{"compound": "MnTiVSe4", "space_group": "P1", "system": "Ru_Ti center, 1 in 4", "method": "HSE06", "substitution energy E_sub [eV]": 2.55}
{"compound": "LaPtGeSi", "space_group": "P21/m", "method": "r2SCAN", "calculated band gap E_g [eV]": 0.00}
{"compound": "FePt3", "space_group": "P4/mmm", "observed": "FePt3 (phase not stated): ordered moment = 3.3 μB (for Fe)", "method": "vdW-DF2", "N(E) within ~0.4 eV of E_F [states/eV per atom]": 0.963, "maximum spin magnetic moment on a single atom [μ_B]": 3.209}
{"compound": "Ru9Zn7Sb8", "space_group": "Fm-3m", "system": "As_Sb center (4-fold site), 1 in 8", "method": "PBEsol+DMFT", "highest long-lived on-site d-electron moment in the paramagnetic (PM) phase [μ_B]": 0.121, "largest equal-time local magnetic moment of any d shell [μ_B]": 1.420}